Simulation summary

formula & system & functional & remark & desorption energy of the gaseous product [eV] \\
\hline
α-cristobalite SiO2(101) with 4.9 single silanols per nm² & etch step (*O)SiF3 + ClF3(g) → *OClF2 + SiF4(g) (ClF3 breaking the last Si-O back bond; once the site has reacted with 2 HF), 1.63 nm² cell & r2SCAN+rVV10 & not checked against measurements; a better way to the gas may need less & 0.32 \\
bare (10$\bar{1}$0) surface of AlN & etch step *NH2 + *NH → *N + NH3(g) (NH3 forming from NH2 and a neighbouring NH; once the site has reacted with 3 HBr), 0.93 nm² surface cell & HSE06-D3(BJ)//r2SCAN+rVV10 & not checked against measurements; a better way to the gas may need less & 1.64 \\
hydroxylated (1$\bar{1}$02) surface of α-Al$_2$O$_3$, with terminal and bridging OH at 4.1 and 4.1 nm⁻² respectively & etch step *Al + *OH + HCl(g) → *Al-Cl + H2O(g) (HCl turning OH into H2O), 1.22 nm² surface cell & RPBE//r2SCAN+rVV10 & not checked against measurements; a better way to the gas may need less & 0.92 \\
otherwise clean (001) surface of GaAs in the β2(2×4) structure & reaction Ga(C2H5)2* → GaC2H5* + H* + C2H4(g) (β-hydride elimination; the group's β H atom goes to a surface As atom that is two bonds from its site) at a threefold atom at the trench's edge and the dimer atom that it bears (Ga-H and As-Ga(C2H5)2), 2.55 nm² surface cell & RPBE//r2SCAN+rVV10 & not checked against measurements & 0.06 \\
Si(111), with one H on each top Si atom & etch step (*Si)3SiH + Br(g) → (*Si)3Si• + HBr(g) (Br• taking H), 1.15 nm² cell & rev-vdW-DF2//r2SCAN+rVV10 & not checked against measurements; the product is barely a minimum & 0.36 \\